DFT results

harmonic transition-state theory on optB88-vdW//rev-vdW-DF2 run on CuH_ads → Cu_ads + H_ads on θ-CuAl₂(001), Al-terminated (remark: the same calculation in rev-vdW-DF2 missed its lab check on barriers; the surface itself rearranges; a lower minimum than the products' lies just after the saddle) finished: log10 of the backward rate constant in site⁻¹ s⁻¹ at 300 °C and unit coverages = 11.7
harmonic transition-state theory on optB88-vdW//rev-vdW-DF2 run on RuF dissociation step (RuF(a) → Ru(a) + F(a)) on Ru(0001) with an existing boron adlayer of 23.6 atoms/nm², lateral cell area: 1.02 nm² (remark: the same calculation in rev-vdW-DF2 missed its lab check on clean surfaces' barriers; the surface itself rearranges; the layer rearranges into a lower form than its reference; the layer has a lower arrangement that the search missed; the search may have missed a lower arrangement of the layer; only an estimate, as no saddle converged) finished: log10 of the backward rate constant in site⁻¹ s⁻¹ at 300 °C and unit coverages = 7.5
harmonic transition-state theory on RPBE//rev-vdW-DF2 run on SiF₂I* dissociation to SiFI* + F* over the hexagonal MoSi₂(101̄1) surface with Si termination (remark: the surface itself rearranges) finished: log10 of the backward rate constant in site⁻¹ s⁻¹ at 300 °C and unit coverages = 10.3
harmonic transition-state theory on rev-vdW-DF2 run on H–N bond scission in adsorbed NH to give adatoms on carbon-precovered Rh(111) (4.0 C atoms/nm²), lateral cell area: 1.01 nm² (remark: this method missed its lab check on clean surfaces' barriers) finished: log10 of the backward rate constant in site⁻¹ s⁻¹ at 300 °C and unit coverages = 5.9
harmonic transition-state theory on optB88-vdW//rev-vdW-DF2 run on reaction MoCp(NH)* → Mo(NH)* + (Cp)* on Mo/N-terminated β-Mo2N(001) (remark: the same calculation in rev-vdW-DF2 missed its lab check on barriers; the program warned about an electronic state; the saddle has no imaginary mode on a rigid slab; close to its periodic image, so may depend on the cell's size; a much lower path may exist; DFT didn't follow the whole path) finished: log10 of the backward rate constant in site⁻¹ s⁻¹ at 300 °C and unit coverages = 7.9
harmonic transition-state theory on r2SCAN+rVV10//rev-vdW-DF2 run on MoOCl₄* → MoOCl₃* + Cl* on Mo(110) precovered with 5.3 O/nm², lateral cell area: 1.12 nm² (remark: the same calculation in rev-vdW-DF2 missed its lab check on clean surfaces' barriers; it may split as it lands; the layer rearranges into a higher form than its reference, and a lower one may exist) finished: log10 of the backward rate constant in site⁻¹ s⁻¹ at 300 °C and unit coverages = 4.8
harmonic transition-state theory on RPBE//rev-vdW-DF2 run on the reaction SiCl3N(CH3)2* → N(CH3)2* + SiCl3* on Si-terminated C49-TiSi2(021) (axes a < c < b) (remark: only an estimate, as no saddle converged) finished: log10 of the backward rate constant in site⁻¹ s⁻¹ at 300 °C and unit coverages = -6.0, log10 of the reaction probability per incident gas molecule at 300 °C = -24.4
harmonic transition-state theory on RPBE//rev-vdW-DF2 run on SiH₂SiH₂* → 2 SiH₂* on Si-terminated TaSi₂(101̄2) finished: log10 of the backward rate constant in site⁻¹ s⁻¹ at 300 °C and unit coverages = 9.0